First-principles data

When Al2GaFe5 (P4/mmm, no. 123) is calculated with OFR2, the density of states within about 0.4 eV of the Fermi energy is 1.022 states/eV per atom, the DOS spin polarization near EF is -36.04 % and the highest spin moment of any atom is 2.302 Bohr magnetons. When ZnAuPtNi (P4/mmm, no. 123) (spin-restricted) is calculated with DFT (r2SCAN), the density of states within about 0.4 eV of the Fermi energy is 0.841 states/eV per atom and the energy with respect to the ferromagnetically initialized state is 35.92 meV per Ni atom. We ran DFT (LDA) on Al3Cu8 (C2/m, no. 12) and found that its density of states within about 0.4 eV of the Fermi energy is 0.269 states/eV per atom. We ran hybrid DFT (HSE06) on Co4RhNiAl6 (Imm2) (+1% uniaxial strain along [001]) and found that its density of states within about 0.4 eV of the Fermi energy is 0.274 states/eV per atom, its DOS spin polarization near EF is 8.30 % and its highest spin moment of any atom is 1.256 Bohr magnetons. We ran DFT (PBEsol) on Cu2AgPTe4 (Aem2, no. 39) (remark: doubtful: it relaxed to a cell whose proportions differ from the given one's by over 8%) and found that its density of states within about 0.4 eV of the Fermi energy is 0.456 states/eV per atom and its energy difference ΔE with respect to the I-42m ordered configuration is 50.29 meV atom⁻¹. We ran DFT (PBEsol) on MoWRuO8 (Cm, no. 8) (-1.5% isotropic strain within the (100) plane) and found that its density of states within about 0.4 eV of the Fermi energy is 0.234 states/eV per atom and its ⟨σ∥⟩ (tension positive) is -7.633 GPa. When SnHf4C3 (P63/mmc, no. 194) is calculated with DFT (PBEsol), the density of states within about 0.4 eV of the Fermi energy is 0.235 states/eV per atom. We ran GFN1-xTB (tight binding) on PtTiS2Se2 (P-3m1, no. 164) (remark: doubtful: it relaxed to a cell whose proportions differ from the given one's by over 8%) and found that its density of states within about 0.4 eV of the Fermi energy is 1.216 states/eV per atom. When HfMn2Ga5 (I4/mmm) (spins alternating (110) planes) is calculated with DFT (r2SCAN), the density of states within about 0.4 eV of the Fermi energy is 0.405 states/eV per atom, the highest spin moment of any atom is 3.416 Bohr magnetons and the energy relative to the FM-initialized state is 142.8 meV per Mn atom. When ordered Zr2CuZn0.75Hg0.25 (Immm, no. 71) is calculated with DFT (PBEsol), the density of states within about 0.4 eV of the Fermi energy is 0.920 states/eV per atom. When Pd4Ni4PtFeTi2 (P1, no. 1) is calculated with DFT (r2SCAN), the density of states within about 0.4 eV of the Fermi energy is 0.480 states/eV per atom, the DOS spin polarization near EF is -46.23 % and the highest spin moment of any atom is 3.455 Bohr magnetons. When LiFeI4 (P2/m) (spins alternating (100) planes) is calculated with vdW-DF-cx, the density of states within about 0.4 eV of the Fermi energy is 0.827 states/eV per atom. We ran DFT (PBEsol) on TaNbMo12 (R-3) (+1.5% biaxial strain in the (0001) plane, other dimensions held) and found that its density of states within about 0.4 eV of the Fermi energy is 0.572 states/eV per atom, its energy relative to the unstrained structure is 12.93 meV atom⁻¹ and its ⟨σ∥⟩ (tension positive) is 8.480 GPa. When VTaMo2Se8 (Pmm2, no. 25) is calculated with rVV10, the density of states within about 0.4 eV of the Fermi energy is 0.574 states/eV per atom, the DOS spin polarization near EF is -7.00 % and the highest spin moment of any atom is 0.543 Bohr magnetons. We ran BLYP on Ru2InYO7 (Imma, no. 74) (remark: not the ground state) and found that its density of states within about 0.4 eV of the Fermi energy is 0.601 states/eV per atom, its DOS spin polarization near EF is -41.91 % and its highest spin moment of any atom is 1.258 Bohr magnetons. We ran optB88-vdW on Cu2SiTe3 (Cm, no. 8) and found that its density of states within about 0.4 eV of the Fermi energy is 0.342 states/eV per atom. We ran hybrid DFT (HSE06) on Al6Mn (Cmcm, no. 63) and found that its density of states within about 0.4 eV of the Fermi energy is 0.215 states/eV per atom. When Fe3Pt2PdNi6 (Pmm2) is calculated with DFT (LDA), the density of states within about 0.4 eV of the Fermi energy is 1.037 states/eV per atom, the DOS spin polarization near EF is -54.32 % and the highest spin moment of any atom is 2.917 Bohr magnetons. When SnHgCu2Se2Te2 (P1, no. 1) is calculated with DFT (r2SCAN), the density of states within about 0.4 eV of the Fermi energy is 0.123 states/eV per atom. We ran AM05 on TaSTe (F-43m, no. 216) and found that its density of states within about 0.4 eV of the Fermi energy is 0.651 states/eV per atom. When Co2PtSiGe (Amm2) (at 4 GPa) is calculated with DFT (r2SCAN), the density of states within about 0.4 eV of the Fermi energy is 0.460 states/eV per atom and the highest spin moment of any atom is 1.392 Bohr magnetons. When Pb3CGe2 (P-4m2, no. 115) is calculated with DFT (LDA), the density of states within about 0.4 eV of the Fermi energy is 0.270 states/eV per atom. When ordered Si1.5Ge0.5C (C222, no. 21) (pressure: 3 GPa) is calculated with AM05, the density of states within about 0.4 eV of the Fermi energy is 0.114 states/eV per atom. We ran rev-vdW-DF2 on niobium ditelluride (NbTe2) (Pa-3, no. 205) and found that its density of states within about 0.4 eV of the Fermi energy is 1.368 states/eV per atom and its total-energy difference E − E_C2/m is 402.5 meV atom⁻¹.